Relaxed structures from a DFT study of Cl on C's site at the C core of the basal 30° Shockley partial in SiC (P63mc)

They can include metastable forms and reference structures, such as a clean host or a free molecule. Learned potentials proposed many of the starting structures, and made any amorphous part.

The defect in the dipole's cell (C447ClSi448, charge -1), relaxed in r2SCAN:
896
Lattice="19.1785 -20.1684 -0.681 18.2296 20.1684 0.7312 0 0 12.3107" pbc="T T T"
Si 12.111 0.356 0.049
Si 20.825 -2.2 0.13
C 15.411 -0.332 0.071
C 17.26 -17.957 0.192
Si 20.827 -17.331 0.195
C 20.902 -5.354 0.24
Si 19.111 -4.73 0.226
C 19.06 -2.835 0.154
C 24.436 -2.801 0.184
Si 15.501 -2.221 0.182
Si 26.211 -2.138 0.197
C 15.547 -15.434 0.285
C 20.876 -15.438 0.25
Si 19.108 -14.81 0.26
C 19.136 -12.912 0.291
C 24.496 -12.92 0.316
Si 15.584 -12.289 0.324
Si 20.923 -12.289 0.292
C 15.593 -10.404 0.322
C 20.931 -10.396 0.303
Si 17.371 -9.773 0.301
Si 22.715 -9.764 0.324
C 17.364 -7.88 0.282
C 22.708 -7.861 0.317
Si 15.586 -7.263 0.296
Si 20.922 -7.245 0.283
C 15.567 -5.377 0.267
Si 13.787 -4.758 0.304
Si 24.477 -4.698 0.278
C 13.746 -2.865 0.259
C 13.803 -12.904 0.363
C 10.258 -10.39 0.426
C 26.288 -10.403 0.386
Si 12.037 -9.774 0.374
C 12.035 -7.889 0.354
Si 10.255 -7.28 0.413
Si 26.286 -7.214 0.393
C 10.255 -5.392 0.422
C 26.283 -5.3 0.359
Si 10.252 -2.602 0.426
Si 28.07 -9.772 0.453
C 28.068 -7.857 0.478
Si 8.455 -4.804 0.505
Si 29.895 -4.701 0.544
Cl 10.199 -0.445 0.484
C 31.672 -5.352 0.597
C 8.468 -2.917 0.562
C 29.938 -2.803 0.604
C 3.214 -2.849 0.667
Si 4.994 -2.212 0.652
Si 31.752 -2.193 0.69
C 5.052 -0.331 0.744
C 31.875 -0.298 0.837
Si 3.316 0.317 0.773
Si 35.414 0.321 0.839
Si 7.989 0.538 0.772
Si 30.14 0.343 0.91
C 3.414 2.211 0.871
Si 6.986 2.731 0.936
C 8.856 2.185 1.042
C 30.199 2.242 1.025
Si 33.734 2.845 0.961
C 7.07 4.683 1.002
Si 5.295 5.339 0.967
Si 7.109 7.856 1.043
Si 28.479 2.972 1.142
Si 10.689 5.289 1.131
Si 32.015 5.374 1.069
C 10.691 7.209 1.128
C 28.489 4.828 1.163
Si 26.71 5.422 1.24
C 26.708 7.299 1.232
Si 12.47 7.85 1.209
Si 28.487 7.905 1.172
C 12.465 9.752 1.218
Si 24.926 10.401 1.228
C 24.929 12.281 1.223
Si 12.472 12.921 1.249
C 25.001 2.253 1.315
C 12.501 4.686 1.263
C 23.185 4.754 1.322
Si 16.081 5.349 1.328
Si 21.407 5.374 1.342
C 16.055 7.246 1.285
C 21.386 7.265 1.31
Si 17.829 7.876 1.305
Si 23.154 7.898 1.285
C 17.819 9.765 1.293
C 23.15 9.777 1.266
Si 14.248 10.388 1.263
Si 19.597 10.4 1.293
C 14.253 12.29 1.283
C 19.603 12.292 1.301
Si 17.827 12.916 1.31
Si 23.157 12.912 1.27
C 17.85 14.804 1.341
C 23.173 14.793 1.301
Si 16.08 15.438 1.34
Si 21.407 15.433 1.338
Si 25.078 0.352 1.436
C 14.359 2.187 1.423
C 19.716 2.216 1.426
Si 12.533 2.799 1.373
Si 17.927 2.837 1.425
Si 23.228 2.866 1.371
C 17.871 4.726 1.358
C 16.127 17.333 1.401
Si 17.918 17.965 1.419
C 23.349 -0.298 1.525
Si 19.818 0.32 1.531
C 17.991 19.859 1.497
C 18.072 -0.323 1.569
Si 14.521 0.295 1.615
C 19.918 -17.957 1.72
Si 18.16 -17.328 1.739
C 16.403 -2.848 1.723
C 21.737 -2.823 1.692
Si 18.16 -2.211 1.68
Si 23.506 -2.182 1.688
C 12.757 -0.355 1.698
C 18.207 -15.438 1.794
Si 16.442 -14.806 1.824
Si 21.784 -14.81 1.797
C 21.812 -12.91 1.83
Si 18.25 -12.291 1.834
C 18.26 -10.401 1.839
Si 20.04 -9.769 1.838
C 14.703 -7.888 1.845
C 20.033 -7.872 1.824
Si 18.252 -7.255 1.815
C 18.231 -5.366 1.777
C 23.585 -5.335 1.819
Si 16.448 -4.742 1.788
Si 21.787 -4.719 1.773
C 27.208 -2.722 1.816
Si 12.864 -2.248 1.805
C 16.467 -12.913 1.854
Si 12.923 -12.276 1.913
Si 23.604 -12.295 1.852
C 12.929 -10.398 1.904
C 23.609 -10.394 1.871
Si 14.706 -9.776 1.866
Si 25.394 -9.763 1.915
C 25.389 -7.848 1.921
Si 12.925 -7.28 1.883
Si 23.6 -7.232 1.861
C 12.916 -5.401 1.866
Si 27.193 -4.656 1.904
Si 9.365 -9.774 1.973
C 9.364 -7.896 1.959
Si 7.586 -7.28 2.026
Si 28.966 -7.226 2.035
Si 11.144 -4.81 1.976
C 11.117 -2.908 1.996
C 7.591 -5.407 2.055
C 28.976 -5.319 2.052
Si 5.828 -4.746 2.111
Si 29.052 -2.161 2.144
Si 32.58 -4.723 2.16
C 5.862 -2.861 2.172
C 32.628 -2.826 2.228
Si 2.345 -2.204 2.217
Si 7.637 -2.248 2.159
Si 34.428 -2.201 2.267
C 7.721 -0.393 2.336
C 2.408 -0.311 2.295
Si 0.66 0.321 2.317
Si 5.976 0.33 2.283
Si 27.636 0.551 2.347
C 34.512 -0.306 2.366
Si 32.758 0.329 2.402
Si 4.323 2.838 2.445
C 29.273 -0.294 2.455
C 6.076 2.214 2.494
C 32.839 2.219 2.496
C 4.377 4.728 2.49
Si 9.777 2.744 2.634
Si 31.089 2.861 2.566
C 9.791 4.659 2.645
C 31.121 4.75 2.614
Si 7.99 5.303 2.559
C 8.006 7.223 2.588
C 27.62 2.369 2.705
Si 29.369 5.419 2.694
C 29.375 7.296 2.703
Si 9.79 7.844 2.657
C 9.787 9.754 2.682
Si 11.568 10.39 2.747
Si 25.853 2.919 2.824
C 25.828 4.792 2.797
Si 13.397 5.33 2.805
Si 24.055 5.398 2.845
C 13.378 7.231 2.763
C 24.044 7.283 2.821
Si 15.155 7.866 2.812
Si 20.495 7.886 2.846
Si 25.818 7.905 2.777
C 15.145 9.759 2.808
C 20.487 9.771 2.83
C 25.816 9.778 2.759
Si 16.925 10.394 2.83
Si 22.262 10.404 2.81
C 11.57 12.299 2.773
C 16.931 12.29 2.843
C 22.267 12.291 2.812
Si 15.152 12.915 2.832
Si 20.494 12.917 2.841
C 11.619 2.134 2.901
C 22.363 2.23 2.929
C 15.197 4.714 2.868
C 20.532 4.737 2.893
Si 18.75 5.362 2.889
C 18.724 7.256 2.85
C 15.176 14.807 2.863
C 20.514 14.8 2.872
Si 18.748 15.438 2.889
C 18.79 17.33 2.947
C 26.057 -0.247 2.99
Si 22.455 0.335 3.044
C 17.053 2.206 2.975
Si 15.252 2.826 2.953
Si 20.585 2.848 2.951
C 15.445 -0.339 3.139
C 20.711 -0.312 3.089
Si 17.18 0.311 3.091
C 19.06 -2.836 3.233
Si 20.823 -2.2 3.21
C 17.26 -17.956 3.269
Si 20.821 -17.332 3.275
C 20.877 -15.439 3.328
Si 19.108 -14.809 3.338
C 15.575 -5.381 3.343
C 20.902 -5.355 3.319
Si 19.112 -4.731 3.305
C 13.766 -2.874 3.329
C 24.452 -2.788 3.26
Si 15.514 -2.227 3.257
Si 26.239 -2.119 3.28
Si 11.806 0.256 3.289
C 15.547 -15.434 3.363
C 13.804 -12.904 3.441
C 19.136 -12.912 3.369
C 24.497 -12.922 3.394
Si 15.584 -12.29 3.401
Si 20.924 -12.29 3.37
C 15.594 -10.406 3.399
C 20.931 -10.397 3.381
Si 17.372 -9.775 3.379
Si 22.715 -9.765 3.403
C 12.037 -7.9 3.432
C 17.367 -7.882 3.359
C 22.708 -7.862 3.396
Si 15.59 -7.266 3.375
Si 20.922 -7.246 3.361
C 26.285 -5.3 3.435
Si 13.798 -4.766 3.384
Si 24.483 -4.691 3.355
C 10.256 -10.391 3.504
C 26.288 -10.403 3.464
Si 12.038 -9.779 3.451
Si 28.07 -9.771 3.53
Si 10.253 -7.301 3.491
Si 26.287 -7.214 3.469
C 10.249 -5.438 3.502
C 28.068 -7.856 3.555
Si 8.477 -4.797 3.594
Si 29.893 -4.702 3.626
Si 10.228 -2.326 3.615
C 31.671 -5.352 3.676
C 8.477 -2.93 3.66
C 3.21 -2.845 3.742
C 29.934 -2.804 3.694
Si 4.987 -2.204 3.729
Si 31.746 -2.188 3.775
C 5.039 -0.318 3.813
Si 3.304 0.317 3.848
C 31.855 -0.294 3.933
Si 8.575 0.263 3.884
Si 35.415 0.322 3.915
Si 30.1 0.351 4.005
C 3.4 2.207 3.955
Si 7.013 2.811 4.033
Si 33.734 2.846 4.038
Si 5.295 5.339 4.044
C 10.221 -0.51 4.144
C 8.806 2.142 4.099
C 30.202 2.24 4.109
C 7.08 4.702 4.085
Si 32.015 5.374 4.146
Si 7.111 7.856 4.12
Si 28.474 2.928 4.228
C 28.484 4.803 4.244
Si 10.694 5.298 4.206
C 10.693 7.214 4.207
Si 28.486 7.906 4.25
C 12.507 4.689 4.333
Si 26.712 5.415 4.318
C 26.709 7.295 4.309
Si 12.472 7.853 4.286
C 12.466 9.754 4.295
C 23.149 9.776 4.344
Si 14.248 10.389 4.341
Si 24.926 10.4 4.306
C 24.928 12.279 4.303
Si 12.472 12.921 4.327
Si 23.156 12.911 4.348
C 25.001 2.262 4.389
Si 12.544 2.794 4.429
Si 23.229 2.866 4.446
C 17.871 4.726 4.436
C 23.184 4.754 4.399
Si 16.081 5.35 4.406
Si 21.407 5.374 4.419
C 16.055 7.246 4.362
C 21.385 7.265 4.387
Si 17.829 7.876 4.383
Si 23.154 7.898 4.362
C 17.819 9.765 4.371
Si 19.597 10.4 4.371
C 14.253 12.29 4.361
C 19.603 12.291 4.379
Si 17.827 12.916 4.387
C 17.85 14.804 4.418
C 23.17 14.79 4.379
Si 16.079 15.438 4.417
Si 21.406 15.435 4.416
Si 25.117 0.369 4.497
C 14.372 2.19 4.493
C 19.716 2.216 4.505
Si 17.928 2.837 4.504
C 16.127 17.332 4.478
Si 17.917 17.965 4.496
C 23.369 -0.289 4.586
Si 19.816 0.32 4.612
C 17.989 19.859 4.574
C 12.864 -0.372 4.731
C 18.07 -0.322 4.652
Si 14.555 0.296 4.657
C 19.915 -17.958 4.8
Si 18.157 -17.329 4.818
C 16.404 -2.849 4.804
C 21.74 -2.821 4.768
Si 18.16 -2.211 4.76
Si 23.511 -2.175 4.76
C 18.207 -15.438 4.872
Si 16.442 -14.806 4.902
Si 21.785 -14.813 4.877
C 16.467 -12.913 4.932
C 21.814 -12.913 4.907
Si 18.25 -12.291 4.913
Si 23.606 -12.297 4.931
C 18.26 -10.402 4.917
C 23.61 -10.396 4.949
Si 14.709 -9.781 4.943
Si 20.04 -9.77 4.916
C 14.71 -7.898 4.922
C 20.033 -7.873 4.902
Si 18.252 -7.256 4.893
Si 23.601 -7.232 4.937
C 12.936 -5.426 4.94
C 18.233 -5.367 4.855
C 23.587 -5.335 4.893
Si 16.45 -4.742 4.867
Si 21.789 -4.718 4.85
C 27.199 -2.732 4.897
Si 12.884 -2.266 4.874
Si 12.924 -12.277 4.99
C 12.93 -10.4 4.983
Si 25.394 -9.762 4.993
C 9.362 -7.902 5.041
C 25.39 -7.848 4.998
Si 12.934 -7.292 4.959
Si 11.159 -4.844 5.022
Si 27.19 -4.66 4.982
C 11.177 -3.017 5.02
Si 9.364 -9.776 5.054
Si 7.587 -7.278 5.105
Si 28.965 -7.228 5.113
C 7.589 -5.408 5.131
C 28.974 -5.323 5.13
Si 5.827 -4.75 5.187
Si 32.582 -4.725 5.237
C 5.84 -2.866 5.248
Si 7.602 -2.243 5.218
Si 29.022 -2.149 5.223
C 32.633 -2.829 5.304
Si 2.343 -2.204 5.296
Si 34.43 -2.201 5.344
C 7.613 -0.358 5.338
C 2.404 -0.312 5.376
C 34.519 -0.307 5.441
Si 0.655 0.32 5.396
Si 5.917 0.302 5.378
C 29.16 -0.263 5.515
Si 32.769 0.33 5.471
C 6.092 2.186 5.536
Si 4.325 2.829 5.51
C 32.842 2.221 5.573
Si 31.093 2.863 5.64
C 4.382 4.721 5.569
Si 8.002 5.308 5.641
Si 9.795 2.732 5.698
C 9.799 4.651 5.713
C 31.123 4.752 5.691
C 8.009 7.224 5.667
Si 9.793 7.847 5.735
C 27.591 2.373 5.778
Si 29.37 5.421 5.763
C 13.378 7.232 5.84
C 29.376 7.297 5.777
C 9.788 9.756 5.76
C 25.815 9.776 5.837
Si 11.569 10.391 5.825
C 10.255 -0.522 5.916
Si 25.839 2.929 5.899
C 15.197 4.715 5.947
C 25.822 4.798 5.877
Si 13.397 5.329 5.88
Si 24.052 5.401 5.922
C 18.724 7.256 5.928
C 24.042 7.284 5.899
Si 15.155 7.866 5.889
Si 20.495 7.885 5.924
Si 25.817 7.903 5.854
C 15.145 9.759 5.885
C 20.487 9.77 5.908
Si 16.926 10.394 5.908
Si 22.262 10.404 5.888
C 11.57 12.299 5.851
C 16.932 12.29 5.921
C 22.267 12.291 5.891
Si 15.153 12.914 5.909
Si 20.494 12.917 5.918
C 15.177 14.806 5.941
C 20.514 14.801 5.95
C 25.95 -0.285 6.046
C 11.649 2.151 5.955
C 22.367 2.23 6.007
Si 15.25 2.825 6.027
Si 20.587 2.848 6.029
C 20.533 4.736 5.97
Si 18.75 5.362 5.967
Si 18.747 15.438 5.967
C 18.788 17.33 6.025
Si 22.467 0.335 6.114
Si 27.591 0.555 6.141
C 17.052 2.207 6.053
C 15.433 -0.333 6.222
C 20.72 -0.312 6.165
Si 11.886 0.259 6.189
Si 17.17 0.311 6.176
C 17.256 -17.957 6.347
C 19.062 -2.835 6.312
C 24.436 -2.801 6.339
Si 15.509 -2.221 6.337
Si 20.826 -2.2 6.287
Si 20.823 -17.332 6.351
C 15.546 -15.434 6.441
C 20.878 -15.44 6.406
Si 19.108 -14.81 6.416
C 19.137 -12.913 6.447
Si 20.925 -12.291 6.448
C 17.367 -7.882 6.438
Si 20.923 -7.246 6.439
C 15.575 -5.381 6.422
C 20.903 -5.354 6.396
Si 19.113 -4.731 6.382
Si 24.477 -4.698 6.433
C 13.768 -2.873 6.413
Si 26.211 -2.138 6.352
C 13.803 -12.904 6.52
C 24.501 -12.927 6.471
Si 15.584 -12.29 6.48
C 15.594 -10.406 6.479
C 20.932 -10.398 6.458
C 26.288 -10.403 6.542
Si 12.038 -9.778 6.53
Si 17.371 -9.774 6.457
Si 22.715 -9.765 6.48
C 12.036 -7.899 6.509
C 22.708 -7.861 6.473
Si 15.589 -7.266 6.451
Si 26.286 -7.214 6.548
C 26.283 -5.3 6.514
Si 13.795 -4.763 6.459
Si 10.263 -2.323 6.504
C 10.257 -10.393 6.583
Si 28.071 -9.771 6.609
C 28.068 -7.856 6.634
Si 10.253 -7.293 6.569
C 10.251 -5.43 6.571
Si 8.482 -4.78 6.657
Si 29.895 -4.701 6.699
C 8.492 -2.905 6.705
C 31.672 -5.352 6.753
C 3.208 -2.846 6.822
C 29.938 -2.803 6.759
Si 4.985 -2.214 6.809
Si 31.752 -2.193 6.846
Si 8.666 0.23 6.81
C 5.032 -0.325 6.9
Si 3.299 0.315 6.93
C 31.876 -0.298 6.992
Si 35.411 0.321 6.995
C 3.408 2.206 7.029
Si 30.14 0.343 7.066
Si 7.044 2.776 7.098
Si 33.732 2.845 7.117
Si 5.301 5.333 7.123
C 8.849 2.109 7.162
C 30.199 2.242 7.181
C 7.089 4.683 7.156
Si 32.014 5.374 7.225
Si 7.112 7.857 7.199
Si 28.479 2.972 7.297
C 28.489 4.828 7.318
Si 10.698 5.293 7.283
C 10.693 7.212 7.283
Si 28.487 7.904 7.328
C 12.507 4.691 7.41
Si 26.71 5.421 7.396
C 16.055 7.246 7.44
C 26.708 7.297 7.387
Si 12.473 7.851 7.363
Si 23.154 7.898 7.44
C 12.466 9.753 7.373
C 17.819 9.765 7.449
C 23.149 9.776 7.422
Si 14.248 10.389 7.418
Si 19.597 10.4 7.449
Si 24.926 10.4 7.384
C 14.253 12.29 7.438
C 24.927 12.279 7.381
Si 12.472 12.921 7.405
Si 23.157 12.911 7.427
C 25.002 2.253 7.471
Si 12.539 2.796 7.499
Si 23.228 2.865 7.527
C 17.871 4.726 7.514
C 23.184 4.753 7.478
Si 16.081 5.35 7.483
Si 21.407 5.373 7.498
C 21.385 7.265 7.465
Si 17.829 7.877 7.461
C 19.603 12.292 7.457
Si 17.827 12.916 7.465
C 17.85 14.804 7.497
C 23.171 14.791 7.457
Si 16.079 15.438 7.495
Si 21.406 15.434 7.494
Si 25.078 0.352 7.592
C 14.363 2.192 7.569
C 19.716 2.216 7.582
Si 17.928 2.837 7.58
C 16.126 17.333 7.557
Si 17.916 17.965 7.575
C 18.072 -0.322 7.727
C 23.349 -0.298 7.681
Si 14.492 0.297 7.723
Si 19.818 0.32 7.689
C 17.986 19.859 7.655
C 21.737 -2.823 7.849
Si 18.159 -2.211 7.838
Si 23.507 -2.182 7.844
C 12.751 -0.354 7.787
C 19.913 -17.958 7.873
Si 18.156 -17.328 7.893
C 18.207 -15.438 7.949
C 18.232 -5.366 7.933
Si 16.449 -4.741 7.943
Si 21.788 -4.719 7.929
C 16.403 -2.848 7.882
Si 12.847 -2.239 7.935
Si 16.442 -14.806 7.979
Si 21.788 -14.815 7.955
C 16.467 -12.912 8.01
C 21.815 -12.914 7.985
Si 18.25 -12.291 7.99
Si 23.607 -12.298 8.009
C 18.26 -10.402 7.995
C 23.61 -10.397 8.025
Si 14.706 -9.776 8.021
Si 20.04 -9.769 7.994
C 14.702 -7.888 7.999
C 20.033 -7.872 7.979
Si 12.923 -7.275 8.034
Si 18.252 -7.255 7.97
Si 23.6 -7.232 8.017
C 12.914 -5.4 8.014
C 23.586 -5.335 7.974
C 27.208 -2.722 7.971
Si 12.923 -12.276 8.069
C 12.928 -10.399 8.061
Si 9.364 -9.774 8.131
Si 25.394 -9.763 8.071
C 9.363 -7.899 8.118
C 25.389 -7.849 8.077
Si 11.138 -4.78 8.077
Si 27.193 -4.656 8.059
C 11.119 -2.906 8.064
Si 7.589 -7.272 8.178
Si 28.966 -7.226 8.191
C 7.596 -5.401 8.203
C 28.976 -5.319 8.207
Si 5.834 -4.745 8.262
Si 32.58 -4.724 8.316
C 5.86 -2.86 8.32
Si 7.64 -2.237 8.279
Si 29.052 -2.161 8.299
C 32.628 -2.826 8.384
Si 2.343 -2.205 8.375
Si 34.427 -2.201 8.423
C 7.71 -0.356 8.357
Si 5.971 0.292 8.433
C 2.404 -0.314 8.453
C 34.511 -0.307 8.523
Si 0.656 0.32 8.474
Si 27.637 0.551 8.503
C 29.273 -0.294 8.61
Si 32.757 0.329 8.558
C 6.104 2.179 8.594
Si 4.332 2.822 8.589
C 4.385 4.717 8.646
C 32.838 2.219 8.651
Si 31.089 2.861 8.722
Si 8.003 5.306 8.72
C 8.009 7.223 8.742
Si 9.79 2.718 8.781
C 9.796 4.645 8.787
C 31.121 4.75 8.77
Si 29.368 5.419 8.85
Si 9.793 7.845 8.812
C 9.788 9.754 8.837
C 27.62 2.37 8.86
C 13.378 7.231 8.919
C 29.375 7.296 8.859
Si 25.817 7.904 8.933
C 25.815 9.777 8.915
Si 11.569 10.39 8.903
C 11.57 12.299 8.929
C 11.642 2.164 9.034
Si 25.853 2.919 8.98
C 15.197 4.714 9.023
C 20.531 4.736 9.049
C 25.828 4.792 8.953
Si 13.397 5.329 8.956
Si 18.749 5.361 9.045
Si 24.055 5.398 9
C 18.723 7.255 9.006
C 24.044 7.282 8.977
Si 15.155 7.865 8.968
Si 20.494 7.885 9.002
C 15.145 9.758 8.963
C 20.487 9.77 8.986
Si 16.925 10.394 8.985
Si 22.262 10.404 8.966
C 16.931 12.29 8.999
C 22.267 12.291 8.968
Si 15.152 12.914 8.987
Si 20.494 12.917 8.996
C 15.176 14.806 9.019
C 20.514 14.801 9.028
Si 18.747 15.437 9.045
C 26.058 -0.247 9.146
C 17.051 2.205 9.128
C 22.363 2.23 9.085
Si 15.251 2.824 9.098
Si 20.584 2.848 9.107
C 18.789 17.329 9.103
C 20.709 -0.312 9.246
Si 17.163 0.31 9.241
Si 22.454 0.335 9.201
C 15.418 -0.336 9.277
Si 11.791 0.272 9.287
C 17.26 -17.956 9.424
Si 20.82 -17.335 9.424
C 19.059 -2.835 9.391
C 24.452 -2.788 9.416
Si 15.498 -2.224 9.407
Si 20.822 -2.2 9.366
Si 26.239 -2.119 9.436
C 15.547 -15.434 9.518
C 20.877 -15.44 9.483
Si 19.108 -14.81 9.492
C 19.136 -12.912 9.524
C 24.498 -12.924 9.549
Si 20.923 -12.29 9.525
C 20.931 -10.396 9.535
Si 17.371 -9.773 9.534
C 17.365 -7.879 9.515
Si 15.586 -7.262 9.528
Si 20.922 -7.246 9.517
C 15.568 -5.376 9.498
C 20.901 -5.354 9.475
Si 13.788 -4.756 9.529
Si 19.111 -4.73 9.461
Si 24.483 -4.691 9.51
C 13.745 -2.865 9.481
C 13.804 -12.904 9.597
Si 15.584 -12.289 9.557
C 15.593 -10.404 9.556
C 26.288 -10.405 9.619
Si 12.037 -9.774 9.606
Si 22.715 -9.765 9.557
C 12.035 -7.892 9.586
C 22.707 -7.862 9.551
Si 10.255 -7.281 9.639
Si 26.287 -7.214 9.625
C 10.254 -5.411 9.638
C 26.285 -5.3 9.59
Si 10.23 -2.254 9.617
C 10.229 -0.478 9.553
C 10.257 -10.388 9.661
Si 28.071 -9.772 9.686
C 28.068 -7.857 9.711
Si 8.481 -4.774 9.732
C 31.671 -5.352 9.831
Si 29.894 -4.702 9.782
C 8.484 -2.909 9.789
C 29.934 -2.804 9.849
C 3.216 -2.845 9.898
Si 4.997 -2.209 9.881
Si 31.746 -2.188 9.93
Si 8.654 0.249 9.931
C 5.06 -0.324 9.962
Si 3.316 0.314 9.999
C 31.855 -0.294 10.089
Si 35.415 0.321 10.072
C 3.398 2.203 10.097
Si 30.1 0.351 10.161
Si 7.02 2.805 10.166
Si 33.734 2.846 10.194
C 7.084 4.699 10.231
Si 5.297 5.335 10.203
C 8.817 2.135 10.25
C 30.202 2.24 10.265
Si 32.015 5.374 10.302
Si 7.112 7.854 10.277
Si 28.474 2.928 10.384
C 28.484 4.803 10.4
Si 10.694 5.291 10.359
C 10.692 7.21 10.36
Si 12.471 7.849 10.442
Si 28.487 7.908 10.406
C 25.001 2.262 10.545
C 12.508 4.691 10.491
Si 26.712 5.416 10.474
C 16.054 7.245 10.518
C 21.385 7.265 10.543
C 26.709 7.295 10.465
Si 17.828 7.876 10.538
Si 23.154 7.898 10.517
C 12.465 9.752 10.451
C 17.818 9.765 10.527
C 23.15 9.777 10.499
Si 14.248 10.388 10.496
Si 19.596 10.4 10.527
Si 24.926 10.402 10.46
C 14.253 12.29 10.516
C 19.602 12.291 10.534
C 24.929 12.282 10.456
Si 12.472 12.921 10.482
Si 17.827 12.915 10.543
Si 23.158 12.913 10.503
C 23.173 14.793 10.532
C 14.372 2.191 10.645
Si 12.549 2.8 10.56
Si 23.228 2.867 10.601
C 17.869 4.725 10.592
C 23.184 4.754 10.554
Si 16.079 5.348 10.561
Si 21.407 5.374 10.575
C 17.85 14.804 10.574
Si 16.08 15.438 10.573
Si 21.408 15.435 10.57
C 16.128 17.332 10.634
C 23.369 -0.289 10.741
Si 25.117 0.37 10.653
C 19.713 2.215 10.661
Si 17.924 2.836 10.658
Si 17.918 17.965 10.652
C 17.991 19.859 10.732
C 18.056 -0.322 10.805
Si 14.54 0.298 10.796
Si 19.808 0.32 10.767
C 21.74 -2.821 10.923
Si 18.152 -2.21 10.914
Si 23.511 -2.175 10.916
C 12.817 -0.364 10.855
C 19.919 -17.958 10.954
Si 18.16 -17.329 10.973
C 18.207 -15.438 11.026
Si 21.783 -14.807 11.034
Si 18.25 -7.254 11.048
C 18.228 -5.365 11.011
C 23.586 -5.335 11.048
Si 16.443 -4.739 11.021
Si 21.789 -4.718 11.005
C 16.392 -2.845 10.959
Si 12.865 -2.25 11.023
Si 16.442 -14.806 11.057
C 16.467 -12.912 11.087
C 21.81 -12.908 11.062
Si 12.923 -12.274 11.146
Si 18.25 -12.291 11.068
Si 23.604 -12.296 11.086
C 12.928 -10.396 11.138
C 18.259 -10.401 11.072
C 23.609 -10.395 11.103
Si 14.707 -9.775 11.098
Si 20.04 -9.768 11.071
Si 25.394 -9.763 11.148
C 14.704 -7.888 11.077
C 20.032 -7.871 11.057
Si 12.927 -7.279 11.111
Si 23.601 -7.232 11.092
C 12.921 -5.402 11.093
Si 11.149 -4.809 11.149
Si 27.19 -4.66 11.137
C 27.199 -2.732 11.052
Si 9.366 -9.768 11.208
C 9.367 -7.886 11.195
C 25.39 -7.848 11.154
C 11.129 -2.934 11.156
Si 7.587 -7.275 11.254
Si 28.965 -7.228 11.268
C 7.592 -5.404 11.278
C 28.974 -5.323 11.286
Si 5.829 -4.745 11.339
Si 7.627 -2.234 11.347
Si 32.582 -4.725 11.393
C 5.858 -2.861 11.403
Si 29.022 -2.149 11.378
C 7.682 -0.362 11.442
C 32.634 -2.829 11.459
Si 2.35 -2.205 11.452
Si 34.431 -2.201 11.499
C 2.419 -0.312 11.529
Si 5.953 0.332 11.535
C 34.52 -0.307 11.597
Si 0.665 0.32 11.55
Si 32.77 0.33 11.627
C 6.052 2.23 11.628
Si 4.311 2.847 11.644
C 29.16 -0.263 11.671
C 32.842 2.22 11.728
C 4.372 4.735 11.725
Si 31.093 2.863 11.795
C 31.123 4.752 11.846
Si 7.992 5.296 11.804
C 8.008 7.219 11.822
C 27.591 2.373 11.933
Si 9.778 2.727 11.86
C 9.8 4.644 11.867
Si 29.37 5.421 11.918
C 29.376 7.298 11.933
Si 9.79 7.843 11.89
C 9.787 9.753 11.915
C 25.822 4.799 12.033
Si 13.394 5.326 12.038
C 13.376 7.229 11.998
Si 15.154 7.864 12.046
Si 25.818 7.906 12.009
C 15.144 9.758 12.041
C 25.817 9.781 11.991
Si 11.568 10.389 11.98
Si 22.262 10.405 12.043
C 11.57 12.298 12.006
C 22.268 12.292 12.045
C 11.664 2.15 12.112
Si 25.839 2.929 12.054
C 15.194 4.712 12.104
C 20.532 4.736 12.126
Si 18.749 5.361 12.122
Si 24.052 5.402 12.077
C 18.724 7.255 12.083
C 24.043 7.286 12.054
Si 20.495 7.886 12.079
C 20.487 9.771 12.064
Si 16.925 10.394 12.063
C 16.931 12.29 12.077
Si 15.152 12.914 12.065
Si 20.495 12.917 12.073
C 15.177 14.805 12.096
C 20.515 14.801 12.104
Si 18.748 15.438 12.122
C 25.951 -0.285 12.201
C 17.047 2.205 12.211
C 22.366 2.23 12.161
Si 15.247 2.823 12.183
Si 20.585 2.848 12.184
C 18.792 17.33 12.18
C 20.717 -0.312 12.318
Si 17.161 0.311 12.332
Si 22.465 0.335 12.268
Si 27.591 0.554 12.296
